Relaxed structures from a DFT study of these cases:
- tetrakis(dimethylamido)hafnium adsorbed on a full inhibitor layer of 1,3-diisopropylimidazol-2-ylidene (bound by IiPr → IiPr*; 1.3 per nm²) on bare Cu(111)
- the reaction Hf(NMe2)4 → C8H23HfN4* + H* (by C-H scission; Hf(NMe2)4 = tetrakis(dimethylamido)hafnium) at a full inhibitor layer of 1,3-diisopropylimidazol-2-ylidene (bound by IiPr → IiPr*; 1.3 per nm²) on bare Cu(111)
- the reaction Hf(NMe2)4 → Hf(NMe2)3* + NMe2* (Hf(NMe2)4 = tetrakis(dimethylamido)hafnium) at a full inhibitor layer of 1,3-diisopropylimidazol-2-ylidene (bound by IiPr → IiPr*; 1.3 per nm²) on bare Cu(111)
- tetrakis(dimethylamido)hafnium adsorbed on a full inhibitor layer of 1,3-diisopropylimidazol-2-ylidene (bound by IiPr → IiPr*; 1.3 per nm²), less one molecule per cell, on bare Cu(111)
- the reaction Hf(NMe2)4 → C8H23HfN4* + H* (by C-H scission; Hf(NMe2)4 = tetrakis(dimethylamido)hafnium) at a full inhibitor layer of 1,3-diisopropylimidazol-2-ylidene (bound by IiPr → IiPr*; 1.3 per nm²), less one molecule per cell, on bare Cu(111)

They can include metastable forms and reference structures, such as a clean host or a free molecule. Learned potentials proposed many of the starting structures, and made any amorphous part.

A slab (C26Cu108H56HfN8), relaxed in r2SCAN+rVV10 with the first 54 atoms held:
199
Lattice="13.0813 0 0 -6.5407 11.3288 0 0 0 27.5" pbc="T T F"
Cu 2.907 0 6
Cu 7.267 0 6
Cu 11.628 0 6
Cu 0.727 1.259 6
Cu 5.087 1.259 6
Cu 9.448 1.259 6
Cu -1.454 2.518 6
Cu 2.907 2.518 6
Cu 7.267 2.518 6
Cu 0.727 3.776 6
Cu 5.087 3.776 6
Cu 9.448 3.776 6
Cu -1.454 5.035 6
Cu 2.907 5.035 6
Cu 7.267 5.035 6
Cu -3.634 6.294 6
Cu 0.727 6.294 6
Cu 5.087 6.294 6
Cu -1.454 7.553 6
Cu 2.907 7.553 6
Cu 7.267 7.553 6
Cu -3.634 8.811 6
Cu 0.727 8.811 6
Cu 5.087 8.811 6
Cu -5.814 10.07 6
Cu -1.453 10.07 6
Cu 2.907 10.07 6
Cu 1.454 0 8.055
Cu 5.814 0 8.055
Cu 10.174 0 8.055
Cu -0.727 1.259 8.055
Cu 3.634 1.259 8.055
Cu 7.994 1.259 8.055
Cu 1.454 2.518 8.055
Cu 5.814 2.518 8.055
Cu 10.174 2.518 8.055
Cu -0.727 3.776 8.055
Cu 3.634 3.776 8.055
Cu 7.994 3.776 8.055
Cu -2.907 5.035 8.055
Cu 1.454 5.035 8.055
Cu 5.814 5.035 8.055
Cu -0.727 6.294 8.055
Cu 3.634 6.294 8.055
Cu 7.994 6.294 8.055
Cu -2.907 7.553 8.055
Cu 1.454 7.553 8.055
Cu 5.814 7.553 8.055
Cu -5.087 8.811 8.055
Cu -0.727 8.811 8.055
Cu 3.634 8.811 8.055
Cu -2.907 10.07 8.055
Cu 1.454 10.07 8.055
Cu 5.814 10.07 8.055
Cu 8.732 0.014 10.118
Cu 2.175 1.249 10.074
Cu 10.857 1.24 10.136
Cu 6.536 1.257 10.077
Cu -0.019 2.498 10.06
Cu 4.355 2.52 10.077
Cu 8.726 2.48 10.135
Cu 2.189 3.789 10.11
Cu 6.532 3.767 10.081
Cu 10.885 3.769 10.084
Cu -0.014 5.031 10.079
Cu 8.723 5.043 10.137
Cu -2.205 6.299 10.136
Cu 2.168 6.277 10.114
Cu 6.497 6.273 10.137
Cu -0.007 7.519 10.115
Cu 4.374 7.515 10.115
Cu 8.729 7.519 10.122
Cu -2.176 8.793 10.08
Cu 2.165 8.808 10.075
Cu 6.54 8.79 10.065
Cu -4.356 10.049 10.075
Cu -0.015 10.056 10.078
Cu 4.353 10.055 10.078
Cu -2.179 11.305 10.094
Cu 6.527 11.314 10.073
Cu 4.334 5.063 10.219
Cu 0.674 3.685 12.041
Cu 2.936 7.599 12.042
Cu 7.27 0 12.052
Cu 0.721 1.222 12.09
Cu 5.081 1.24 12.091
Cu 2.906 2.481 12.1
Cu 7.263 2.497 12.125
Cu 11.602 2.498 12.098
Cu 9.431 3.727 12.112
Cu 5.077 3.758 12.115
Cu -1.486 5.022 12.1
Cu 7.229 5.006 12.098
Cu 7.25 7.552 12.082
Cu -3.612 8.798 12.127
Cu 0.714 8.821 12.1
Cu 5.094 8.807 12.089
Cu 7.269 10.05 12.071
Cu 2.917 10.081 12.105
Cu -3.636 11.321 12.095
Cu 5.086 11.307 12.109
Cu 0.683 6.257 12.17
Cu -1.432 7.566 12.22
Cu -1.465 10.034 12.167
Cu 2.891 5.017 12.297
Cu 9.436 6.3 12.349
Cu 9.486 1.233 12.742
Cu 5.085 6.324 12.75
N 1.714 5.633 13.801
H 1.076 10.882 13.997
H 2.612 7.54 14.064
H 0.815 3.759 14.205
H 5.441 3.872 14.228
H -4.437 10.106 14.23
H 6.749 8.758 14.327
H 9.304 4.078 14.408
H 12.288 0.585 14.48
H 5.967 1.277 14.491
H 7.358 5.365 14.548
H 7.418 7.117 14.525
H 4.345 8.995 14.456
H -1.514 2.945 14.593
N 9.279 6.179 14.585
C 1.935 6.836 14.571
C 0.98 4.74 14.673
H 0.988 7.37 14.72
H 3.183 0.021 14.848
C 9.463 1.179 14.763
H 3.12 3.355 14.752
H -2.218 4.815 14.811
C 4.917 6.346 14.802
Hf -2.378 7.693 14.755
H -1.266 11.015 14.805
H -0.004 5.156 14.943
C 7.886 6.24 14.949
H 0.502 1.631 15.045
C 9.79 4.879 14.99
C 6.023 0.405 15.145
C -3.916 10.443 15.128
C 0.838 11.089 15.054
H 4.107 1.97 15.179
C 6.332 9.179 15.241
H 6.428 10.251 15.15
C -0.479 1.225 15.308
C 5.136 3.861 15.286
C 3.893 3.004 15.435
C 4.877 8.813 15.402
H 0.033 9.166 15.411
N 8.449 0.643 15.517
C 11.608 2.346 15.511
H 6.995 2.777 15.564
H 1.535 4.575 15.614
N 4.826 5.251 15.615
H 2.368 6.608 15.558
H 1.782 9.226 15.606
N 10.249 1.798 15.713
N 4.759 7.381 15.691
N -3.043 9.414 15.663
C 0.86 9.77 15.791
H -4.666 10.74 15.873
H 7.742 6.25 16.045
C 6.323 3.404 16.145
H 9.581 4.688 16.052
H 6.914 8.841 16.104
H 4.142 10.668 16.126
H 12.701 0.637 16.224
H 5.792 0.697 16.171
H 3.513 3.034 16.461
H -0.057 3.6 16.492
H 6.9 4.255 16.499
N -1.476 7.019 16.49
C 4.27 9.659 16.509
H 0.627 7.139 16.579
C -1.035 3.178 16.705
C 8.576 0.949 16.85
H 3.3 9.3 16.847
H -1.713 3.997 16.936
C 4.608 5.587 16.929
H 0.714 9.888 16.868
C 9.708 1.672 16.976
H 5.99 2.834 17.016
H -3.541 6.888 17.013
C 4.573 6.933 16.98
C -2.676 9.824 17.013
H -2.403 10.887 17.025
C -0.226 6.915 17.206
C -2.547 6.742 17.447
H -1.831 9.256 17.394
H 4.938 9.716 17.373
H 7.859 0.638 17.588
H -0.917 2.55 17.591
H -0.083 5.904 17.619
H 4.514 4.85 17.707
H -3.523 9.712 17.707
H -2.495 5.712 17.827
H 4.421 7.592 17.814
H 10.156 2.1 17.852
H -0.207 7.609 18.065
H -2.477 7.407 18.319

A slab (C26Cu108H56HfN8), relaxed in r2SCAN+rVV10 with the first 54 atoms held:
199
Lattice="13.0813 0 0 -6.5407 11.3288 0 0 0 27.5" pbc="T T F"
Cu 2.907 0 6
Cu 7.267 0 6
Cu 11.628 0 6
Cu 0.727 1.259 6
Cu 5.087 1.259 6
Cu 9.448 1.259 6
Cu -1.454 2.518 6
Cu 2.907 2.518 6
Cu 7.267 2.518 6
Cu 0.727 3.776 6
Cu 5.087 3.776 6
Cu 9.448 3.776 6
Cu -1.454 5.035 6
Cu 2.907 5.035 6
Cu 7.267 5.035 6
Cu -3.634 6.294 6
Cu 0.727 6.294 6
Cu 5.087 6.294 6
Cu -1.454 7.553 6
Cu 2.907 7.553 6
Cu 7.267 7.553 6
Cu -3.634 8.811 6
Cu 0.727 8.811 6
Cu 5.087 8.811 6
Cu -5.814 10.07 6
Cu -1.453 10.07 6
Cu 2.907 10.07 6
Cu 1.454 0 8.055
Cu 5.814 0 8.055
Cu 10.174 0 8.055
Cu -0.727 1.259 8.055
Cu 3.634 1.259 8.055
Cu 7.994 1.259 8.055
Cu 1.454 2.518 8.055
Cu 5.814 2.518 8.055
Cu 10.174 2.518 8.055
Cu -0.727 3.776 8.055
Cu 3.634 3.776 8.055
Cu 7.994 3.776 8.055
Cu -2.907 5.035 8.055
Cu 1.454 5.035 8.055
Cu 5.814 5.035 8.055
Cu -0.727 6.294 8.055
Cu 3.634 6.294 8.055
Cu 7.994 6.294 8.055
Cu -2.907 7.553 8.055
Cu 1.454 7.553 8.055
Cu 5.814 7.553 8.055
Cu -5.087 8.811 8.055
Cu -0.727 8.811 8.055
Cu 3.634 8.811 8.055
Cu -2.907 10.07 8.055
Cu 1.454 10.07 8.055
Cu 5.814 10.07 8.055
Cu 8.726 0.017 10.124
Cu 2.179 1.237 10.072
Cu 10.862 1.24 10.131
Cu 6.535 1.258 10.074
Cu -0.017 2.492 10.061
Cu 4.355 2.508 10.065
Cu 8.737 2.485 10.133
Cu 2.189 3.787 10.109
Cu 6.541 3.773 10.077
Cu 10.892 3.771 10.086
Cu -0.01 5.033 10.093
Cu 8.723 5.036 10.107
Cu -2.19 6.297 10.102
Cu 2.16 6.281 10.119
Cu -0.02 7.516 10.14
Cu 4.367 7.512 10.119
Cu 8.721 7.537 10.102
Cu -2.179 8.79 10.102
Cu 2.164 8.807 10.078
Cu 6.541 8.783 10.081
Cu -4.348 10.039 10.095
Cu -0.017 10.062 10.084
Cu 4.351 10.053 10.074
Cu -2.183 11.303 10.091
Cu 6.531 11.303 10.073
Cu 4.328 5.063 10.192
Cu 6.493 6.277 10.155
Cu 0.672 3.687 12.037
Cu 7.265 0.01 12.072
Cu 0.729 1.217 12.077
Cu 5.08 1.223 12.099
Cu 2.907 2.471 12.084
Cu 7.281 2.489 12.098
Cu 11.602 2.502 12.096
Cu 5.084 3.743 12.052
Cu 9.44 3.745 12.12
Cu -1.496 5.033 12.115
Cu 7.273 5.013 12.111
Cu 7.282 7.536 12.125
Cu 2.93 7.599 12.061
Cu 0.701 8.817 12.086
Cu 5.096 8.801 12.08
Cu -5.799 10.043 12.087
Cu 2.915 10.092 12.097
Cu -3.633 11.303 12.125
Cu 5.083 11.304 12.095
Cu -3.634 6.307 12.191
Cu 0.685 6.274 12.214
Cu -3.613 8.788 12.201
Cu -1.468 10.041 12.174
Cu 2.884 5.038 12.279
Cu -1.482 7.544 12.275
Cu 5.12 6.27 12.634
Cu 9.514 1.251 12.81
N 1.71 5.602 13.82
H 4.593 3.69 13.945
H 7.146 0.357 14.141
H 1.057 3.602 14.112
H 2.501 7.524 14.227
H 4.694 8.728 14.231
H 12.281 0.359 14.29
H 2.174 9.775 14.391
H 8.9 4.264 14.496
H -3.56 10.784 14.548
H 6.533 2.343 14.585
H 6.957 4.04 14.573
C 1.036 4.587 14.606
H -2.502 4.715 14.591
C 4.964 6.16 14.648
H 7.148 8.071 14.579
H 0.495 9.259 14.596
H 6.83 9.797 14.596
H -1.259 2.814 14.727
C 1.929 6.729 14.72
C 9.567 1.209 14.839
H 0.629 1.259 14.788
H -0.011 4.844 14.805
Hf -2.583 7.616 14.92
C 4.904 3.681 15.005
C 1.295 9.862 15.036
C -0.352 0.909 15.122
C 6.361 3.291 15.094
H 0.973 7.149 15.052
C 6.641 8.866 15.131
C 0.857 11.301 15.145
H 3.941 1.801 15.157
C 9.637 4.752 15.151
C 5.157 8.59 15.223
N 4.771 5.062 15.444
C 11.866 2.079 15.539
N 9.276 6.111 15.486
N 8.526 0.774 15.616
H 1.537 4.476 15.582
H 2.483 6.411 15.616
N 4.951 7.183 15.553
C -3.692 10.577 15.614
H -1.176 10.909 15.558
C 3.955 2.739 15.714
H 2.941 3.134 15.72
N 10.482 1.632 15.781
H 4.291 10.465 15.772
H 7.237 5.798 15.908
N -3.294 9.228 15.948
H -4.741 10.757 15.87
C 6.186 0.112 16.036
H 12.867 0.231 15.966
H 1.533 9.464 16.021
H 6.704 3.224 16.133
H 9.738 4.139 16.06
H 7.079 8.937 16.128
H 5.896 1.145 16.181
C 4.451 9.489 16.222
H -3.103 11.304 16.189
H -1.401 5.121 16.3
N -1.122 7.196 16.326
C 8.155 6.136 16.397
H 3.478 9.086 16.499
H 0.334 3.143 16.557
H 4.259 2.522 16.742
C -0.616 2.676 16.805
C 4.665 5.394 16.773
C 4.778 6.739 16.842
H 7.977 7.139 16.776
C -0.998 5.897 16.936
H -0.633 9.156 16.859
C 8.773 0.927 16.957
H -0.195 10.991 17.018
C 10.004 1.467 17.062
H 0.056 5.646 17.135
H 5.044 9.627 17.131
H 0.627 7.961 17.224
C -0.46 8.141 17.19
H -1.252 3.422 17.274
H 8.334 5.471 17.258
C -3.438 9.05 17.385
H -0.408 1.887 17.532
H 4.515 4.66 17.543
H 8.069 0.648 17.718
H 4.731 7.402 17.686
H -3.155 8.045 17.701
H -4.479 9.225 17.702
H 10.558 1.745 17.937
H -1.529 5.854 17.905
H -2.815 9.771 17.935
H -0.823 8.049 18.227

A slab (C18Cu108H32N4), relaxed in r2SCAN+rVV10 with the first 54 atoms held:
162
Lattice="13.0813 0 0 -6.5407 11.3288 0 0 0 25" pbc="T T F"
Cu 2.907 0 6
Cu 7.267 0 6
Cu 11.628 0 6
Cu 0.727 1.259 6
Cu 5.087 1.259 6
Cu 9.448 1.259 6
Cu -1.454 2.518 6
Cu 2.907 2.518 6
Cu 7.267 2.518 6
Cu 0.727 3.776 6
Cu 5.087 3.776 6
Cu 9.448 3.776 6
Cu -1.454 5.035 6
Cu 2.907 5.035 6
Cu 7.267 5.035 6
Cu -3.634 6.294 6
Cu 0.727 6.294 6
Cu 5.087 6.294 6
Cu -1.454 7.553 6
Cu 2.907 7.553 6
Cu 7.267 7.553 6
Cu -3.634 8.811 6
Cu 0.727 8.811 6
Cu 5.087 8.811 6
Cu -5.814 10.07 6
Cu -1.453 10.07 6
Cu 2.907 10.07 6
Cu 1.454 0 8.056
Cu 5.814 0 8.056
Cu 10.174 0 8.056
Cu -0.727 1.259 8.056
Cu 3.634 1.259 8.056
Cu 7.994 1.259 8.056
Cu 1.454 2.518 8.056
Cu 5.814 2.518 8.056
Cu 10.174 2.518 8.056
Cu -0.727 3.776 8.056
Cu 3.634 3.776 8.056
Cu 7.994 3.776 8.056
Cu -2.907 5.035 8.056
Cu 1.454 5.035 8.056
Cu 5.814 5.035 8.056
Cu -0.727 6.294 8.056
Cu 3.634 6.294 8.056
Cu 7.994 6.294 8.056
Cu -2.907 7.553 8.056
Cu 1.454 7.553 8.056
Cu 5.814 7.553 8.056
Cu -5.087 8.811 8.056
Cu -0.727 8.811 8.056
Cu 3.634 8.811 8.056
Cu -2.907 10.07 8.056
Cu 1.454 10.07 8.056
Cu 5.814 10.07 8.056
Cu 8.724 0.009 10.137
Cu 2.17 1.24 10.089
Cu 10.856 1.242 10.147
Cu 6.531 1.255 10.092
Cu -0.007 2.502 10.086
Cu 4.351 2.511 10.086
Cu 2.177 3.763 10.083
Cu 6.545 3.764 10.096
Cu 10.89 3.762 10.087
Cu -0.004 5.019 10.089
Cu 4.371 5.048 10.141
Cu 8.707 5.025 10.091
Cu -2.189 6.282 10.09
Cu 2.172 6.285 10.093
Cu 6.503 6.277 10.148
Cu -0.013 7.529 10.084
Cu 4.366 7.509 10.146
Cu 8.718 7.538 10.085
Cu -2.183 8.795 10.092
Cu 2.178 8.795 10.084
Cu 6.535 8.798 10.082
Cu -4.362 10.058 10.088
Cu -0.007 10.056 10.081
Cu 4.355 10.061 10.083
Cu -2.189 11.317 10.096
Cu 6.523 11.325 10.09
Cu 8.725 2.472 10.154
Cu 0.718 1.247 12.139
Cu 5.064 1.242 12.134
Cu 2.89 2.492 12.108
Cu 11.629 2.503 12.095
Cu 0.718 3.759 12.128
Cu 5.091 3.753 12.101
Cu 9.437 3.769 12.105
Cu -1.454 5.032 12.112
Cu 2.883 5.023 12.093
Cu 7.268 5.012 12.144
Cu 0.712 6.275 12.143
Cu 9.446 6.281 12.133
Cu -1.464 7.534 12.144
Cu 2.889 7.527 12.142
Cu 7.287 7.545 12.088
Cu -3.631 8.801 12.129
Cu 0.704 8.778 12.088
Cu 5.08 8.814 12.091
Cu -1.474 10.049 12.129
Cu 2.908 10.03 12.091
Cu -5.808 10.077 12.096
Cu -3.644 11.316 12.148
Cu 0.684 11.313 12.085
Cu 5.08 11.313 12.14
Cu 7.247 2.496 12.152
Cu 9.414 1.212 12.578
Cu 5.104 6.309 12.579
H 1.481 10.33 13.947
H 10.699 3.231 14.006
H 3.819 4.29 13.993
H 6.501 8.502 13.953
C 9.407 1.094 14.582
C 5.1 6.427 14.583
C 1.448 10.366 15.049
H 6.253 0.323 15.083
C 10.684 3.212 15.109
C 3.811 4.311 15.096
C 6.491 8.501 15.057
H -0.653 9.924 15.077
H 4.934 10.01 15.094
H 4.139 2.197 15.203
H -0.414 2.37 15.232
H 5.628 3.147 15.233
H 1.872 3.428 15.153
H -0.478 4.132 15.198
H 8.848 4.353 15.183
H 1.842 5.193 15.16
H -2.755 5.319 15.227
H 8.283 7.295 15.183
H 1.302 8.24 15.16
H -4.516 9.037 15.159
H 6.579 10.633 15.159
H 2.963 8.822 15.254
N 8.885 0.137 15.415
N 4.488 5.56 15.447
N 5.62 7.38 15.421
N 10.025 1.951 15.45
C 7.909 8.255 15.547
C 5.926 9.834 15.516
C 0.025 10.682 15.478
C 4.597 3.109 15.593
C -0.963 3.24 15.597
C 2.365 4.317 15.551
C 9.863 4.398 15.586
C 1.939 9.027 15.573
H 2.279 4.302 16.641
H 7.959 8.267 16.64
H 5.867 9.903 16.606
H -0.065 10.691 16.568
C 9.175 0.399 16.734
H 4.601 3.056 16.686
H -0.901 3.273 16.689
H 9.813 4.434 16.679
C 5.337 7.106 16.74
H 1.886 8.971 16.664
C 9.895 1.541 16.756
C 4.623 5.959 16.756
H 5.673 7.735 17.544
H 2.306 11.089 17.535
H 10.32 2.089 17.578
H 4.206 5.402 17.575

A slab (C17Cu108H40HfN6), relaxed in r2SCAN+rVV10 with the first 54 atoms held:
172
Lattice="13.0813 0 0 -6.5407 11.3288 0 0 0 25" pbc="T T F"
Cu 2.907 0 6
Cu 7.267 0 6
Cu 11.628 0 6
Cu 0.727 1.259 6
Cu 5.087 1.259 6
Cu 9.448 1.259 6
Cu -1.454 2.518 6
Cu 2.907 2.518 6
Cu 7.267 2.518 6
Cu 0.727 3.776 6
Cu 5.087 3.776 6
Cu 9.448 3.776 6
Cu -1.454 5.035 6
Cu 2.907 5.035 6
Cu 7.267 5.035 6
Cu -3.634 6.294 6
Cu 0.727 6.294 6
Cu 5.087 6.294 6
Cu -1.454 7.553 6
Cu 2.907 7.553 6
Cu 7.267 7.553 6
Cu -3.634 8.811 6
Cu 0.727 8.811 6
Cu 5.087 8.811 6
Cu -5.814 10.07 6
Cu -1.453 10.07 6
Cu 2.907 10.07 6
Cu 1.454 0 8.056
Cu 5.814 0 8.056
Cu 10.174 0 8.056
Cu -0.727 1.259 8.056
Cu 3.634 1.259 8.056
Cu 7.994 1.259 8.056
Cu 1.454 2.518 8.056
Cu 5.814 2.518 8.056
Cu 10.174 2.518 8.056
Cu -0.727 3.776 8.056
Cu 3.634 3.776 8.056
Cu 7.994 3.776 8.056
Cu -2.907 5.035 8.056
Cu 1.454 5.035 8.056
Cu 5.814 5.035 8.056
Cu -0.727 6.294 8.056
Cu 3.634 6.294 8.056
Cu 7.994 6.294 8.056
Cu -2.907 7.553 8.056
Cu 1.454 7.553 8.056
Cu 5.814 7.553 8.056
Cu -5.087 8.811 8.056
Cu -0.727 8.811 8.056
Cu 3.634 8.811 8.056
Cu -2.907 10.07 8.056
Cu 1.454 10.07 8.056
Cu 5.814 10.07 8.056
Cu 8.733 0.013 10.142
Cu 2.182 1.241 10.079
Cu 10.868 1.238 10.125
Cu 6.535 1.255 10.084
Cu -0.003 2.506 10.07
Cu 4.358 2.504 10.087
Cu 2.179 3.76 10.087
Cu 6.553 3.786 10.147
Cu 10.882 3.772 10.076
Cu -0.009 5.024 10.091
Cu 4.354 5.016 10.091
Cu 8.683 5.021 10.133
Cu -2.199 6.28 10.084
Cu 2.168 6.278 10.09
Cu 6.542 6.259 10.111
Cu -0.012 7.537 10.084
Cu 4.351 7.539 10.083
Cu -4.358 7.555 10.121
Cu -2.218 8.793 10.139
Cu 2.173 8.803 10.087
Cu 6.531 8.799 10.07
Cu -4.36 10.031 10.144
Cu -0.006 10.055 10.077
Cu 4.35 10.056 10.091
Cu -2.185 11.316 10.086
Cu 6.532 11.314 10.083
Cu 8.732 2.475 10.157
Cu -1.449 2.52 12.042
Cu 0.731 1.237 12.084
Cu 5.074 1.244 12.131
Cu 2.893 2.499 12.137
Cu 7.258 2.489 12.124
Cu 5.058 3.746 12.117
Cu 0.73 3.766 12.111
Cu 9.457 3.755 12.117
Cu -1.464 5.025 12.122
Cu 2.887 5.014 12.129
Cu 0.719 6.271 12.141
Cu 5.04 6.286 12.098
Cu 9.443 6.273 12.132
Cu -1.443 7.511 12.106
Cu 2.878 7.53 12.123
Cu 7.224 7.556 12.082
Cu 0.715 8.79 12.106
Cu 5.074 8.786 12.121
Cu 2.903 10.034 12.121
Cu -1.461 10.061 12.102
Cu 7.228 10.054 12.123
Cu -3.634 11.325 12.112
Cu 0.71 11.313 12.083
Cu 5.083 11.292 12.114
Cu 7.243 5.071 12.387
Cu -3.685 8.757 12.4
Cu 9.491 1.223 12.589
H -1.121 2.188 13.907
H 7.448 -0.001 14.089
N 7.193 5.155 14.443
H 4.7 7.766 14.426
H -1.807 7.66 14.532
N -3.632 8.74 14.487
H -1.638 9.414 14.541
C 9.689 1.168 14.591
H 7.725 3.115 14.617
H 9.088 4.236 14.637
H 5.138 5.676 14.629
H -3.486 10.858 14.602
H 5.461 3.949 14.711
H -5.127 10.22 14.744
Hf 7.85 7.243 14.833
C -2.25 8.582 14.922
H 0.935 1.555 15.002
C -1.106 2.204 15.009
C 8.055 4.101 14.973
H -1.624 4.292 15.029
C 5.851 4.937 15.001
H 2.139 9.408 15.03
C -4.088 10.033 15.017
H 12.839 0.239 15.089
H 0.103 3.959 15.083
H 0.402 9.186 15.214
H 4.616 9.36 15.167
C 1.022 11.248 15.181
C 4.912 8.314 15.348
C -0.016 1.246 15.445
N 10.659 1.698 15.404
H 5.443 0.021 15.45
N 8.766 0.697 15.486
C -0.87 3.63 15.454
C 1.251 9.79 15.539
H 6.242 1.586 15.582
N 6.309 8.225 15.72
C 6.332 0.527 15.829
H -2.519 6.145 15.763
H -2.177 8.58 16.02
H 8.042 4.092 16.072
H 5.868 4.986 16.101
H 4.261 7.913 16.141
H -3.99 10.068 16.113
H 0.096 1.226 16.533
H -0.876 3.728 16.543
N 8.685 6.606 16.604
H 1.376 9.662 16.618
C 10.338 1.561 16.736
C -3.058 6.066 16.708
H 6.317 10.073 16.748
C 9.146 0.93 16.787
H 6.344 0.415 16.917
C 6.533 9.012 16.923
H 10 4.999 16.977
H 7.562 8.926 17.271
H 10.98 1.918 17.522
H -2.462 6.583 17.477
H 8.547 0.628 17.627
H 6.905 6.609 17.73
H 5.873 8.677 17.736
C 7.952 6.322 17.821
H 7.984 5.249 18.064
H 8.381 6.855 18.685

A slab (C17Cu108H40HfN6), relaxed in r2SCAN+rVV10 with the first 54 atoms held:
172
Lattice="13.0813 0 0 -6.5407 11.3288 0 0 0 25" pbc="T T F"
Cu 2.907 0 6
Cu 7.267 0 6
Cu 11.628 0 6
Cu 0.727 1.259 6
Cu 5.087 1.259 6
Cu 9.448 1.259 6
Cu -1.454 2.518 6
Cu 2.907 2.518 6
Cu 7.267 2.518 6
Cu 0.727 3.776 6
Cu 5.087 3.776 6
Cu 9.448 3.776 6
Cu -1.454 5.035 6
Cu 2.907 5.035 6
Cu 7.267 5.035 6
Cu -3.634 6.294 6
Cu 0.727 6.294 6
Cu 5.087 6.294 6
Cu -1.454 7.553 6
Cu 2.907 7.553 6
Cu 7.267 7.553 6
Cu -3.634 8.811 6
Cu 0.727 8.811 6
Cu 5.087 8.811 6
Cu -5.814 10.07 6
Cu -1.453 10.07 6
Cu 2.907 10.07 6
Cu 1.454 0 8.056
Cu 5.814 0 8.056
Cu 10.174 0 8.056
Cu -0.727 1.259 8.056
Cu 3.634 1.259 8.056
Cu 7.994 1.259 8.056
Cu 1.454 2.518 8.056
Cu 5.814 2.518 8.056
Cu 10.174 2.518 8.056
Cu -0.727 3.776 8.056
Cu 3.634 3.776 8.056
Cu 7.994 3.776 8.056
Cu -2.907 5.035 8.056
Cu 1.454 5.035 8.056
Cu 5.814 5.035 8.056
Cu -0.727 6.294 8.056
Cu 3.634 6.294 8.056
Cu 7.994 6.294 8.056
Cu -2.907 7.553 8.056
Cu 1.454 7.553 8.056
Cu 5.814 7.553 8.056
Cu -5.087 8.811 8.056
Cu -0.727 8.811 8.056
Cu 3.634 8.811 8.056
Cu -2.907 10.07 8.056
Cu 1.454 10.07 8.056
Cu 5.814 10.07 8.056
Cu 8.731 0.012 10.146
Cu 2.181 1.242 10.085
Cu 10.864 1.242 10.136
Cu 6.533 1.254 10.088
Cu -0.004 2.508 10.078
Cu 4.358 2.504 10.09
Cu 8.726 2.472 10.147
Cu 2.178 3.759 10.09
Cu 10.888 3.769 10.077
Cu -0.001 5.024 10.088
Cu 4.352 5.016 10.09
Cu 8.687 5.017 10.121
Cu -2.188 6.281 10.078
Cu 2.172 6.281 10.094
Cu 6.541 6.251 10.102
Cu -0.009 7.538 10.086
Cu 4.354 7.541 10.089
Cu -4.359 7.558 10.104
Cu -2.22 8.794 10.145
Cu 2.171 8.806 10.089
Cu 6.526 8.807 10.061
Cu -4.36 10.034 10.141
Cu -0.011 10.055 10.081
Cu 4.35 10.058 10.097
Cu -2.185 11.316 10.089
Cu 6.528 11.322 10.084
Cu 6.552 3.783 10.15
Cu 7.217 7.551 12.039
Cu 0.728 1.242 12.095
Cu 5.073 1.243 12.132
Cu -1.443 2.514 12.069
Cu 2.897 2.5 12.139
Cu 7.259 2.49 12.132
Cu 9.457 3.74 12.094
Cu 0.732 3.768 12.121
Cu 5.062 3.753 12.127
Cu -1.451 5.026 12.11
Cu 2.894 5.015 12.131
Cu -3.623 6.279 12.078
Cu 0.721 6.274 12.146
Cu 5.055 6.273 12.097
Cu -1.444 7.522 12.117
Cu 2.883 7.537 12.122
Cu 0.711 8.791 12.112
Cu 5.083 8.791 12.135
Cu 2.907 10.038 12.126
Cu -1.475 10.053 12.119
Cu 7.226 10.065 12.107
Cu -3.634 11.32 12.12
Cu 0.706 11.313 12.087
Cu 5.075 11.304 12.126
Cu 7.263 5.071 12.394
Cu -3.713 8.752 12.41
Cu 9.476 1.235 12.635
H -1.446 2.731 14.058
H 0.995 11.104 14.068
H 9.03 3.791 14.437
N 7.432 5.191 14.488
H 3.693 7.722 14.544
N -3.884 8.624 14.537
C 9.606 1.192 14.646
H 9.533 5.46 14.643
H -1.812 9.028 14.613
H -0.249 0.665 14.665
H 5.444 4.493 14.735
H -5.254 10.232 14.655
H 4.717 6.32 14.759
H -2.222 7.325 14.757
Hf 7.464 7.326 14.83
H -3.576 10.717 14.767
C 8.752 4.738 14.925
H 4.718 10.036 14.949
H 0.778 2.07 14.965
H 6.693 3.281 14.961
C -2.544 8.331 15.045
C -1.325 2.477 15.125
C 6.442 4.333 15.143
C -4.285 9.932 15.069
C 4.489 7.302 15.182
N 5.654 8.16 15.204
H 0.495 9.014 15.217
H 2.234 9.299 15.215
C 1.031 11.091 15.17
H 6.089 1.332 15.313
C -0.131 1.555 15.287
H -0.344 4.347 15.395
H -1.094 11.026 15.371
N 8.718 0.611 15.512
N 10.517 1.78 15.49
C 1.284 9.66 15.61
C 6.271 0.33 15.703
C 5.305 9.474 15.695
C -1.136 3.777 15.888
H -2.039 4.384 15.89
H 6.192 10.057 15.938
H 8.775 4.584 16.012
H -2.501 8.429 16.139
H 6.428 4.505 16.231
H 4.074 7.156 16.193
H -4.344 9.914 16.17
H -0.015 1.252 16.333
H 4.695 9.401 16.609
H 1.294 9.571 16.7
H 6.259 0.362 16.796
C 9.065 0.829 16.825
C 10.198 1.564 16.811
H -3.218 6.483 16.758
H -0.828 3.602 16.922
N 7.841 7.111 16.864
C 9.083 6.691 17.487
H 5.9 7.606 17.519
H 8.484 0.45 17.647
H 10.795 1.949 17.618
C 6.865 7.31 17.921
H 8.941 5.777 18.088
H -3.614 7.461 18.175
H 6.723 6.389 18.51
H 7.196 8.086 18.629
